When a surface Pd atom (bonded to H and 9 Pd; level with the adsorbate-free surface's top heavy atom; one of 6 alike) beside reacted AsH3 (split into As (on Pd) and 3 × H (on Pd)) on bare Pd(111) (coverage 0.95 per nm²) is calculated with r2SCAN ΔSCF on r2SCAN+rVV10 geometries (remark: its lab check passed, but had no case like this; other products may be lower), the Pd 3d5/2 BE (vs. EF, one-point calibration to experiment) is 335.11 eV, the Pd 3d5/2 BE shift from the substrate signal is 0.02 eV, the Pd 3d5/2 XPS shift due to initial-state effects, measured from the substrate's own peak is -0.27 eV and the final-state contribution to the Pd 3d5/2 core-level shift relative to the substrate peak is 0.29 eV.
When the breaking of the silicon-silicon bond in Si(OH)₃-SiH₂F (a molecular model of silicon) by the F⁻ ion in water (3 further explicit waters, etchant at 1 mol/L, associative path) is calculated with r2SCAN-D4/SMD//B3LYP-D4 (remark: this method missed its lab check; the change with temperature is unreliable), the log10 of the Eyring rate constant per bond (s⁻¹) at 80 °C and 1 M etchant is 3.9.
We ran rev-vdW-DF2 on the band of the As-S stretch of S bonded to As and two Ga (one mode per cell) on GaAs(100)-(2×2), ending in As-S pairs (1.3 nm² cell) (remark: not checked against measurements) and found that its infrared intensity I⊥ (per cell, field perpendicular to the surface plane) is 0.7 km/mol.
We ran LAK on r2SCAN geometries on a Ga atom (bonded to 5 O at 1.84 to 2.00 Å) in a-In-Ga-O (cation ratio In:Ga = 1:2) (defect-free, quenched sample 5) (remark: such values missed their lab check; a learned potential made the glass) and found that its nuclear quadrupole coupling constant C_Q of ⁷¹Ga is -15.7 MHz.
We ran r2SCAN with semicore states on a Zn atom (bonded to 4 O at 1.92 to 2.00 Å) (the lower in coupling of 2 such) in a-In-Zn-O (cation ratio In:Zn = 1:3) (defect-free, quenched sample 7) (remark: such values missed their lab check; a learned potential made the glass) and found that its ⁶⁷Zn quadrupolar coupling constant C_Q is 16.3 MHz.
We ran r2SCAN with half a core hole on an O atom (neighbours Zn at 1.93 Å (which has 4 O), Zn at 1.95 Å (4 O), In at 2.10 Å (5 O), Zn at 2.31 Å (4 O)) in InGaZnO₄ in a low-density amorphous state at 5.24 g/cm³ (defect-free, quenched sample 8, 1 eV broadening, energy scale calibrated to ZnO's measured peak) (remark: such values missed their lab check; a learned potential made the glass) and found that its O K-edge absorption threshold (taken at a cross-section of 0.25 Mb) is 531.70 eV, its center of mass of the O K-edge XAS spectrum between 528 and 548 eV is 538.58 eV, its location of the 1st of 3 maxima in the O K-edge absorption cross-section is 534.4 eV, its O K-edge NEXAFS peak energy (2nd peak out of 3) is 539.6 eV and its E_peak (O K-edge absorption, peak 3 of 3) is 542.3 eV.
We ran DLPNO-CCSD(T)/CBS//B3LYP-D4 plus ωB97M-V/SMD solvation on the aqueous cleavage of the Ge-H bond of GeH3-H by NH2O⁻ (3 further explicit waters, etchant at 1 mol/L, direct path with no adduct) (remark: this method missed its lab check; the change with temperature is unreliable; a lower path may exist; ωB97M-V's barriers for Ge and SiGe are far above those from measured etch rates) and found that its log10 of the Eyring rate constant per bond (s⁻¹) at 80 °C and 1 M etchant is -7.0.
We ran DD-RSH-CAM on antimony at the magnesium position in MgZn₇Se₈ (F4̄3m, no. 216) (an ordered alloy) and found that its shortest Sb–Se separation, defect charge +3 is 2.51 angstrom, its displacement of Sb from the lattice site in charge state +3 is 0.02 angstrom, its shortest Sb–Se separation, defect charge +2 is 2.61 angstrom, its displacement of Sb from the lattice site in charge state +2 is 0.00 angstrom, its shortest Sb–Se separation, defect charge +1 is 2.67 angstrom and its displacement of Sb from the lattice site in charge state +1 is 0.13 angstrom.
When cubic SrTiO₃ (Pm-3m) containing 2.1×10²¹ cm⁻³ substitutional Ta on Ti sites (12.5% site fraction) (periodic array of neutral dopants, at the undoped r2SCAN lattice) is calculated with r2SCAN (remark: not checked against measurements; forms that distort the whole host were lower), the difference in Fermi level depth in the conduction band (with SOC minus without, undoped host, rigid bands, equal electron count) is 0.010 eV.
When a gallium–tin defect pair (Ga_{Si}–Sn_{Si}) in Si-I (net spin 1 μB at charge 0 and 0 μB at charge -1) is calculated with DD-r2SCAN (remark: the pair isn't bound at some charges), the offset ΔQ of the potential energy curve minima for charge states 0 and -1 is 1.23 amu^½ Å and the maximum atomic displacement between charge states 0 and -1 is 0.07 angstrom.
When an ordered monolayer of the sulfonic acid C4H10O3S (R-SO3H → RSO3* + H*, R = butyl, H* on a surface anion) on bare rutile TiO2(110) is calculated with rev-vdW-DF2 (remark: not checked against measurements; sensitive to the slab's thickness; a small difference, which magnifies errors), the energy change per molecule added on taking the packing density from 2.61 to 3.49 per nm² (negative if energy is released) is -1.1 eV.
We ran DD-r2SCAN on a lutetium–sulfur defect pair (Lu_{Hf}–S_{O}) in m-HfO₂ (in its lowest form at each charge) (remark: not checked against measurements) and found that its trap level Et − Ev (3+/1+) is 2.11 eV, its pressure dependence of the (+3/+1) level above EV, d(ET − EV)/dP is 19 meV/GPa and its pressure coefficient of the (+3/+1) transition level relative to the conduction band, as depth below the CBM is -12 meV/GPa.
When a Ga atom (with a share of the trapped electrons; neighbours O at 1.86, 1.87 and 1.89 Å; nearest metal In at 2.54 Å; 3.36 Å from the defect) at interstitial H (charge -1; as a hydroxyl; nearest metals Ga at 2.4 Å, Ga at 2.7 Å, Ga at 2.7 Å, In at 2.7 Å and In at 2.8 Å) in amorphous In-Ga-Zn-O (In:Ga:Zn = 1:3:2) is calculated with r2SCAN ΔSCF (remark: not checked against measurements; a learned potential made the glass; metals trap two of the electrons, and in HSE06 such forms are almost never as stable as charge +1; without the cell's charged background, about 0.2 eV higher per unit of positive charge), the gallium 2p core-level binding energy minus its mean value in the film without defects is -0.34 eV.
We ran r2SCAN on tantalum at the hafnium position in HfZrO₄ (Pc, no. 7) (net spin 1 μB at charge -2 and 0 μB at charge -3) (remark: one charge is never the lowest (negative U); a lower electronic state was found; the host also self-traps holes; such energies were too low in their lab check) and found that its vertical optical emission energy, defect to valence band, charge -3 before capture is 3.23 eV.
We ran PBEsol on Mn substituting for Si at the coincidence interface of tetragonal MoSi2(110) with N-terminated TiN(111) (one solute atom per 0.71 nm², matched at 4:9 surface cells, rotated by 0.1°, TiN strained by 0.9% and 0.6%) (remark: the same calculation in r2SCAN missed its lab check; an idealized interface, with no sites tried inside the TiN; the host has moments that may be an artifact; the fracture surfaces are metastable) and found that its change in Griffith work of interfacial separation per solute atom (Rice-Wang, negative if embrittling), solute on the MoSi₂ fracture surface is 0.02 eV.
We ran r2SCAN on Mg on Al's site next to N on O's site in alpha-Al2O3 (R-3c) (charge +2, C1 symmetry, local vibrational mode: the only one) (remark: may lie within the host's longitudinal optical band) and found that its fraction of the mode's kinetic energy localized on the defect's N atom is 0.58, its squared amplitude of the normalised mass-weighted eigenvector on one O atom at a distance of 1.49 Å from the defect N is 0.24, its squared amplitude of the normalised mass-weighted eigenvector on one O atom at a distance of 1.50 Å from the defect N is 0.10 and its tilt of the defect N atom's oscillation direction away from the c-axis is 19 deg.